Task: estimate the r2SCAN result for an O atom (bonded to 3 In; 3.79 Å from the defect) at an O vacancy (charge 0; the missing O was bonded to 1 In and 2 Zn; nearest metals In at 1.7 Å, Zn at 1.7 Å, Zn at 2.9 Å, Ga at 3.1 Å and Ga at 3.3 Å) in InGaZnO4 (amorphous, low density, 5.24 g/cm³) (remark: not checked against measurements; a learned potential made the glass; with the core hole its sign may differ).
Answer: O 1s binding energy shift without final-state effects, relative to the O average in the defect-free film -0.47 eV and O 1s binding energy shift without final-state effects, relative to the same atom in the absence of the defect 0.03 eV

Q: What does r2SCAN give for an O atom (neighbours Ga at 1.82 Å (which has 5 O), Ga at 1.84 Å (4 O), Ga at 1.89 Å (4 O); 3.07 Å from the defect) at an O vacancy (charge +2; the missing O was bonded to 3 Ga; nearest metals Ga at 2.2 Å, Ga at 2.4 Å, Ga at 2.7 Å, Ga at 3.4 Å and Ga at 3.5 Å) in amorphous Ga2O3 (remark: not checked against measurements; a learned potential made the glass; without the cell's charged background, about 0.2 eV higher per unit of positive charge; with the core hole its sign may differ)?
A: The O 1s binding energy shift without final-state effects, relative to the O average in the defect-free film is 0.18 eV and the O 1s binding energy shift without final-state effects, relative to the same atom in the absence of the defect is 0.38 eV.

Task: estimate the r2SCAN result for an O atom (bonded to 3 In and 1 Zn; 3.06 Å from the defect) at interstitial H (charge +1; as a hydroxyl; nearest metals Zn at 2.3 Å, Zn at 2.5 Å, In at 2.6 Å, Zn at 2.9 Å and In at 2.9 Å) in amorphous InZnO_x (In/Zn = 1/1) (remark: not checked against measurements; a learned potential made the glass; without the cell's charged background, about 0.2 eV higher per unit of positive charge; with the core hole its sign may differ).
Answer: O 1s binding energy shift without final-state effects, relative to the O average in the defect-free film 0.03 eV and O 1s binding energy shift without final-state effects, relative to the same atom in the absence of the defect 0.09 eV

Task: estimate the r2SCAN result for an O atom (bonded to 1 Ga and 3 Zn; 2.64 Å from the defect) at an O vacancy holding one H (charge +1; as H on metal; the missing O was bonded to 2 Ga and 2 Zn; nearest metals Ga at 1.8 Å, Zn at 2.0 Å, Ga at 2.5 Å, Zn at 2.7 Å and Zn at 2.9 Å) in amorphous GaZnO_x (Ga/Zn = 1/1) (remark: not checked against measurements; a learned potential made the glass; without the cell's charged background, about 0.2 eV higher per unit of positive charge; with the core hole its sign may differ).
Answer: O 1s binding energy shift without final-state effects, relative to the O average in the defect-free film 1.01 eV and O 1s binding energy shift without final-state effects, relative to the same atom in the absence of the defect 0.21 eV

Task: estimate the r2SCAN result for an O atom (bonded to 1 In and 2 Ga; 3.72 Å from the defect) at interstitial H (charge +1; as a hydroxyl; nearest metals Ga at 2.3 Å, Ga at 2.5 Å, In at 2.7 Å, In at 3.1 Å and In at 3.3 Å) in amorphous InGaO_x (In/Ga = 2/1) (remark: not checked against measurements; a learned potential made the glass; includes a lasting rearrangement of the glass; without the cell's charged background, about 0.2 eV higher per unit of positive charge; with the core hole its sign may differ).
Answer: O 1s binding energy shift without final-state effects, relative to the O average in the defect-free film -0.29 eV and O 1s binding energy shift without final-state effects, relative to the same atom in the absence of the defect -0.45 eV

Q: What does r2SCAN give for an O atom (bonded to 2 In and 1 Ga; 3.25 Å from the defect) at interstitial H (charge +1; as a hydroxyl; nearest metals Ga at 2.3 Å, Ga at 2.4 Å, Ga at 2.6 Å, Zn at 2.7 Å and In at 2.7 Å) in amorphous 2:2:1 indium-gallium-zinc oxide (remark: not checked against measurements; a learned potential made the glass; without the cell's charged background, about 0.2 eV higher per unit of positive charge; with the core hole its sign may differ)?
A: The O 1s binding energy shift without final-state effects, relative to the O average in the defect-free film is -0.57 eV and the O 1s binding energy shift without final-state effects, relative to the same atom in the absence of the defect is -0.07 eV.

Task: estimate the r2SCAN result for an O atom (bonded to 4 In; 2.74 Å from the defect) at an O vacancy holding one H (charge -1; as H on metal; the missing O was bonded to 2 In and 1 Ga; nearest metals In at 1.7 Å, In at 1.8 Å, In at 2.1 Å, In at 3.0 Å and In at 3.6 Å) in amorphous 4:1:1 indium-gallium-zinc oxide (remark: not checked against measurements; a learned potential made the glass; it may ionize in a larger cell; metals trap two of the electrons, and in HSE06 such forms are almost never as stable as charge +1; without the cell's charged background, about 0.2 eV higher per unit of positive charge; with the core hole its sign may differ).
Answer: O 1s binding energy shift without final-state effects, relative to the O average in the defect-free film 0.29 eV and O 1s binding energy shift without final-state effects, relative to the same atom in the absence of the defect -0.02 eV

Task: estimate the r2SCAN result for an O atom (bonded to 1 In and 2 Zn; 3.00 Å from the defect) at interstitial H (charge -1; as a hydroxyl; nearest metals In at 2.6 Å, In at 2.7 Å, In at 3.0 Å, Zn at 3.0 Å and In at 3.2 Å) in amorphous 4:2:3 indium-gallium-zinc oxide (remark: not checked against measurements; a learned potential made the glass; metals trap two of the electrons, and in HSE06 such forms are almost never as stable as charge +1; without the cell's charged background, about 0.2 eV higher per unit of positive charge; with the core hole its sign may differ).
Answer: O 1s binding energy shift without final-state effects, relative to the O average in the defect-free film -0.54 eV and O 1s binding energy shift without final-state effects, relative to the same atom in the absence of the defect -0.34 eV

Task: estimate the r2SCAN result for an O atom (neighbours Zn at 1.89 Å (which has 4 O), Zn at 1.98 Å (5 O), In at 2.13 Å (6 O), In at 2.22 Å (4 O); 3.19 Å from the defect) at an O vacancy (charge 0; the missing O was bonded to 2 In and 2 Zn; nearest metals Zn at 1.5 Å, In at 1.9 Å, In at 2.4 Å, Zn at 2.6 Å and Zn at 3.0 Å) in amorphous In-Zn oxide (In:Zn = 1:3) (remark: not checked against measurements; a learned potential made the glass; it may ionize in a larger cell; includes a lasting rearrangement of the glass; with the core hole its sign may differ).
Answer: O 1s binding energy shift without final-state effects, relative to the O average in the defect-free film -0.24 eV and O 1s binding energy shift without final-state effects, relative to the same atom in the absence of the defect -0.33 eV

Q: What does r2SCAN give for an O atom (bonded to 1 In, 1 Ga and 1 Zn; 3.25 Å from the defect) at interstitial H (charge +1; as a hydroxyl; nearest metals Ga at 2.5 Å, Zn at 2.6 Å, Zn at 2.6 Å, Zn at 2.7 Å and Zn at 2.7 Å) in amorphous In-Ga-Zn oxide (In:Ga:Zn = 1:3:2) (remark: not checked against measurements; a learned potential made the glass; without the cell's charged background, about 0.2 eV higher per unit of positive charge; with the core hole its sign may differ)?
A: The O 1s binding energy shift without final-state effects, relative to the O average in the defect-free film is 0.07 eV and the O 1s binding energy shift without final-state effects, relative to the same atom in the absence of the defect is 0.18 eV.

Q: What does r2SCAN give for an O atom (bonded to 1 In and 2 Ga; 3.01 Å from the defect) at an O vacancy holding one H (charge +1; as H on metal; the missing O was bonded to 1 In and 2 Ga; nearest metals Ga at 2.1 Å, In at 2.3 Å, Ga at 2.7 Å, Ga at 3.3 Å and In at 3.5 Å) in amorphous InGaO_x (In/Ga = 3/1) (remark: not checked against measurements; a learned potential made the glass; without the cell's charged background, about 0.2 eV higher per unit of positive charge; with the core hole its sign may differ)?
A: The O 1s binding energy shift without final-state effects, relative to the O average in the defect-free film is -0.08 eV and the O 1s binding energy shift without final-state effects, relative to the same atom in the absence of the defect is 0.22 eV.

Task: estimate the r2SCAN result for an O atom (bonded to 2 In and 1 Ga; 2.65 Å from the defect) at an O vacancy (charge +2; the missing O was bonded to 1 In and 2 Ga; nearest metals In at 2.2 Å, Ga at 2.7 Å, Ga at 2.8 Å, In at 3.3 Å and Ga at 3.5 Å) in amorphous 1:4:1 indium-gallium-zinc oxide (remark: not checked against measurements; a learned potential made the glass; without the cell's charged background, about 0.2 eV higher per unit of positive charge; with the core hole its sign may differ).
Answer: O 1s binding energy shift without final-state effects, relative to the O average in the defect-free film -0.21 eV and O 1s binding energy shift without final-state effects, relative to the same atom in the absence of the defect 0.45 eV

Task: estimate the r2SCAN result for an O atom (bonded to 2 In and 2 Zn; 2.75 Å from the defect) at an O vacancy holding two H (charge +2; as one H on metal and a hydroxyl; the missing O was bonded to 4 In; nearest metals In at 2.0 Å, In at 2.2 Å, In at 2.3 Å, In at 2.5 Å and Ga at 3.5 Å) in amorphous In-Ga-Zn oxide (In:Ga:Zn = 3:1:2) (remark: not checked against measurements; a learned potential made the glass; includes a lasting rearrangement of the glass; without the cell's charged background, about 0.2 eV higher per unit of positive charge; with the core hole its sign may differ).
Answer: O 1s binding energy shift without final-state effects, relative to the O average in the defect-free film 0.55 eV and O 1s binding energy shift without final-state effects, relative to the same atom in the absence of the defect 0.22 eV

Task: estimate the r2SCAN result for an O atom (bonded to 1 Ga and 2 Zn; 3.03 Å from the defect) at an O vacancy holding one H (charge +1; as H on metal; the missing O was bonded to 4 Zn; nearest metals Zn at 1.7 Å, Zn at 2.1 Å, Zn at 2.8 Å, Zn at 3.2 Å and Zn at 3.6 Å) in amorphous Ga-Zn oxide (Ga:Zn = 1:5) (remark: not checked against measurements; a learned potential made the glass; includes a lasting rearrangement of the glass; without the cell's charged background, about 0.2 eV higher per unit of positive charge; with the core hole its sign may differ).
Answer: O 1s binding energy shift without final-state effects, relative to the O average in the defect-free film -0.09 eV and O 1s binding energy shift without final-state effects, relative to the same atom in the absence of the defect 0.01 eV

Task: estimate the r2SCAN result for an O atom (bonded to 3 In; 3.35 Å from the defect) at an O vacancy (charge +2; the missing O was bonded to 3 In and 1 Zn; nearest metals In at 2.1 Å, In at 2.2 Å, Zn at 2.3 Å, In at 2.7 Å and Zn at 3.2 Å) in amorphous InZnO_x (In/Zn = 2/1) (remark: not checked against measurements; a learned potential made the glass; includes a lasting rearrangement of the glass; without the cell's charged background, about 0.2 eV higher per unit of positive charge; with the core hole its sign may differ).
Answer: O 1s binding energy shift without final-state effects, relative to the O average in the defect-free film -0.17 eV and O 1s binding energy shift without final-state effects, relative to the same atom in the absence of the defect 0.07 eV

Q: What does r2SCAN give for an O atom (bonded to 1 In and 3 Zn; 3.00 Å from the defect) at an O vacancy holding one H (charge -1; as H on metal; the missing O was bonded to 4 Zn; nearest metals Zn at 1.8 Å, Zn at 1.9 Å, Zn at 2.4 Å, Zn at 2.6 Å and Zn at 3.2 Å) in amorphous InZnO_x (In/Zn = 1/5) (remark: not checked against measurements; a learned potential made the glass; it may ionize in a larger cell; metals trap two of the electrons, and in HSE06 such forms are almost never as stable as charge +1; without the cell's charged background, about 0.2 eV higher per unit of positive charge; with the core hole its sign may differ)?
A: The O 1s binding energy shift without final-state effects, relative to the O average in the defect-free film is -0.05 eV and the O 1s binding energy shift without final-state effects, relative to the same atom in the absence of the defect is 0.07 eV.

Q: What does r2SCAN give for an O atom (bonded to 2 In and 1 Zn; to 3 In and 1 Zn without the defect; 3.11 Å from the defect) at interstitial H (charge +1; as a hydroxyl; nearest metals Zn at 2.5 Å, Zn at 2.6 Å, In at 2.7 Å, In at 3.0 Å and Zn at 3.3 Å) in amorphous In-Ga-Zn oxide (In:Ga:Zn = 5:1:6) (remark: not checked against measurements; a learned potential made the glass; without the cell's charged background, about 0.2 eV higher per unit of positive charge; with the core hole its sign may differ)?
A: The O 1s binding energy shift without final-state effects, relative to the O average in the defect-free film is -0.34 eV and the O 1s binding energy shift without final-state effects, relative to the same atom in the absence of the defect is -0.71 eV.

Q: What does r2SCAN give for an O atom (bonded to 3 Ga; 2.96 Å from the defect) at interstitial H (charge +1; as a hydroxyl; nearest metals Ga at 2.4 Å, Ga at 2.6 Å, Ga at 2.6 Å, Ga at 2.8 Å and Ga at 3.4 Å) in amorphous GaZnO_x (Ga/Zn = 5/1) (remark: not checked against measurements; a learned potential made the glass; includes a lasting rearrangement of the glass; without the cell's charged background, about 0.2 eV higher per unit of positive charge; with the core hole its sign may differ)?
A: The O 1s binding energy shift without final-state effects, relative to the O average in the defect-free film is -0.40 eV and the O 1s binding energy shift without final-state effects, relative to the same atom in the absence of the defect is -0.11 eV.

Q: What does r2SCAN give for an O atom (bonded to 3 In and 1 Zn; 3.81 Å from the defect) at an O vacancy (charge 0; the missing O was bonded to 3 In and 1 Ga; nearest metals Ga at 1.6 Å, In at 1.9 Å, In at 2.4 Å, In at 2.4 Å and Ga at 3.5 Å) in amorphous 2:1:2 indium-gallium-zinc oxide (remark: not checked against measurements; a learned potential made the glass; with the core hole its sign may differ)?
A: The O 1s binding energy shift without final-state effects, relative to the O average in the defect-free film is 0.13 eV and the O 1s binding energy shift without final-state effects, relative to the same atom in the absence of the defect is -0.02 eV.

Q: What does PBEsol on HSE06 geometries give for the model's only O atom bonded to two Hf, one In and one Zn in the amorphous HfO2 in a stack of a-HfO2-coated a-In3GaZn2O8 (remark: atoms' shifts narrowly missed their lab check; one small model of the interface; includes this model's interface dipole)?
A: The O 1s binding energy shift in the initial-state approximation, relative to the average binding energy in the interior of the amorphous In3GaZn2O8 is 0.23 eV.

Task: estimate the r2SCAN result for an O atom (neighbours Ga at 1.88 Å (which has 5 O), Zn at 1.90 Å (4 O), In at 2.27 Å (5 O), Zn at 2.28 Å (5 O)) in amorphous 2:3:1 indium-gallium-zinc oxide (defect-free, quenched sample 1) (remark: not checked against measurements; a learned potential made the glass).
Answer: O 1s binding energy shift without final-state effects, relative to the O average in the defect-free film 0.04 eV

Task: estimate the r2SCAN result for an O atom (bonded to 2 Ga and 1 Zn; 3.27 Å from the defect) at an O vacancy holding one H (charge +1; as H on metal; the missing O was bonded to 2 In, 1 Ga and 1 Zn; nearest metals In at 2.1 Å, Zn at 2.2 Å, In at 2.2 Å, Ga at 2.4 Å and In at 3.6 Å) in amorphous 10:1:1 indium-gallium-zinc oxide (remark: not checked against measurements; a learned potential made the glass; without the cell's charged background, about 0.2 eV higher per unit of positive charge; with the core hole its sign may differ).
Answer: O 1s binding energy shift without final-state effects, relative to the O average in the defect-free film 0.47 eV and O 1s binding energy shift without final-state effects, relative to the same atom in the absence of the defect 0.05 eV

Task: estimate the r2SCAN result for an O atom (bonded to 3 In and 1 Zn; 3.10 Å from the defect) at an O vacancy holding two H (charge 0; as two H on metals; the missing O was bonded to 2 In and 2 Zn; nearest metals Zn at 2.0 Å, In at 2.1 Å, In at 2.2 Å, Zn at 2.5 Å and Zn at 3.4 Å) in amorphous 2:1:1 indium-gallium-zinc oxide (remark: not checked against measurements; a learned potential made the glass; with the core hole its sign may differ).
Answer: O 1s binding energy shift without final-state effects, relative to the O average in the defect-free film 0.40 eV and O 1s binding energy shift without final-state effects, relative to the same atom in the absence of the defect 0.29 eV

Q: What does r2SCAN give for an O atom (bonded to 1 Ga and 3 Zn; 3.83 Å from the defect) at interstitial H (charge -1; as a hydroxyl; nearest metals Zn at 2.4 Å, Zn at 2.4 Å, Zn at 2.6 Å, Ga at 2.7 Å and Ga at 2.8 Å) in amorphous In-Ga-Zn oxide (In:Ga:Zn = 1:3:6) (remark: not checked against measurements; a learned potential made the glass; metals trap two of the electrons, and in HSE06 such forms are almost never as stable as charge +1; includes a lasting rearrangement of the glass; without the cell's charged background, about 0.2 eV higher per unit of positive charge; with the core hole its sign may differ)?
A: The O 1s binding energy shift without final-state effects, relative to the O average in the defect-free film is -0.01 eV and the O 1s binding energy shift without final-state effects, relative to the same atom in the absence of the defect is -0.18 eV.

Q: What does r2SCAN give for an O atom (bonded to 1 In, 1 Ga and 1 Zn; to 1 In and 2 Ga without the defect; 2.32 Å from the defect) at an O vacancy (charge +2; the missing O was bonded to 2 In, 1 Ga and 1 Zn; nearest metals Zn at 2.1 Å, In at 2.5 Å, In at 2.5 Å, Ga at 2.7 Å and In at 3.5 Å) in amorphous 3:1:1 indium-gallium-zinc oxide (remark: not checked against measurements; a learned potential made the glass; includes a lasting rearrangement of the glass; without the cell's charged background, about 0.2 eV higher per unit of positive charge; with the core hole its sign may differ)?
A: The O 1s binding energy shift without final-state effects, relative to the O average in the defect-free film is -0.45 eV and the O 1s binding energy shift without final-state effects, relative to the same atom in the absence of the defect is -0.63 eV.